DFT results

Crystal & Symmetry & Case & Theory & Result \\
\hline
Na$_2$CdSnS$_4$ & I$\bar{4}$ & (100) slab, 16.1 Å thick & GGA-PBEsol & mean distance to the nearest neighbour 2.491 Å; distance between the film's outermost nuclei 15.59 Å; shortest distance between two atoms 2.339 Å \\
Hg3S2Se & P3m1 & (11-20) surface, 6.3 Å film & rMS-RPBEl & ionization energy 5.4 eV \\